sX-LDA gives the (100) surface of BeZn2SSe2 [Imm2] (5.7 Å film) a theoretical smallest direct gap of 2.971 eV.

DFT (LDA) predicts that a nanosheet of monoclinic TiMo4S8Se2 [Cm, #8] (1 ML) (remark: doubtful) has an ionization energy of 5.84 eV.

DFT-PBEsol gives SrAu2SiSe4 [I222] an energy of formation of -0.66 eV/atom.

DFT (r2SCAN) predicts that an Au_{In}⁰ center in tetragonal Au2Zn2In [P4/mbm, #127] (30-atom supercell, referenced to the pure elements) has a defect formation energy of -0.14 eV.

DFT (r2SCAN) predicts that hexagonal CrPdAs [P-62m, #189] has a net moment of 1.05 μB/atom.

optB88-vdW gives Ba4Mg5Y [P4/mmm] a density of states within about 0.2 eV of the Fermi level of 0.797 states/eV per atom.

DFT-PBEsol predicts that HfPtNiIn [F-43m] (remark: without LO-TO splitting) has a top optical phonon of 162 cm-1.

DFT (r2SCAN) gives a (100)-oriented slab of Ni5Ge (t ≈ 11 Å, outermost Ni atoms replaced with Pt) (remark: doubtful) a work function of 5.17 eV.

DFT (r2SCAN) gives the (110) surface of RbK2H2F [I4/mmm] (11.2 Å film) an ionization energy of 3.78 eV.

hybrid DFT (HSE06) predicts that the (110) surface of V9Mo2 [C2/m] (4.0 Å film) has a theoretical band gap of 0.00 eV.

hybrid DFT (HSE06) gives the tetragonal Sr4Sb2N(100) surface [I4/mmm, #139] (thickness t = 12.6 Å) a density of states within about 0.2 eV of the Fermi level of 0.593 states/eV per atom.

hybrid DFT (HSE06) gives triclinic Pt2Au2Cu3 [P-1, #2] a density of states within about 0.4 eV of the Fermi level of 0.278 states/eV per atom.